First-principles data

According to PBEsol, Nb₃Mo₅ in C2, No. 5 has a compression modulus of 243 GPa.
According to HSE06, Rb₃CdH₅ in I4/mcm, No. 140 (+2.4% (001) biaxial strain) has a calculated band gap of 4.17 eV.
At the r2SCAN level, ordered Cd₀.₂₅Zn₀.₇₅Te in P4̄m2, No. 115 (-1.6% (001) biaxial strain) shows an ε(0) of 10.5.
According to MACE-MPA-0 (machine-learned potential), Pb3Si5 in Cm has a volume of 27.5 Å^3/atom.
According to r²SCAN+D4, K4ZnSb2 in R-3m (+1% biaxial strain in the (10-10) plane) has an elastic strain energy of 0.858 meV/atom and a mean in-plane stress σ_∥ (positive = tensile) of 0.320 GPa.
According to PET-MAD-S 1.6 (machine-learned potential), Ba₂Zn₂AsSbF₂ in P4mm, No. 99 has a compression modulus of 48 GPa.
At the r²SCAN+D3(BJ) level, SrCa2In2As4 in C2/m shows an effective mass of electrons of 0.32 m0.
At the HSE06 level, Ta₂Pb in Cmcm, No. 63 shows a minimum optical phonon frequency ω_min at the Γ point (imaginary modes negative) of 72.63 cm⁻¹.